When BaCuBi (space group P6̄m2) is calculated with r²SCAN+rVV10, the states at the Fermi level is 0.087 per eV per atom.
We ran r²SCAN on Nb₂RhSi₂ (space group P4/mbm) and found that its reflectance (450 nm) is 50 %, its reflectance (550 nm) is 53 %, its reflectance (633 nm) is 56 % and its reflectance (650 nm) is 56 %.